DFT results

When cubic Cs2SiCl6 (#225) is calculated with r²SCAN, the calculated band-gap energy is 3.9 eV.
We ran optB88-vdW on orthorhombic Ta2NbWRu2 (#65) (+1.5% uniaxial deformation along [001]) and found that its calculated band-gap energy is 0.0 eV.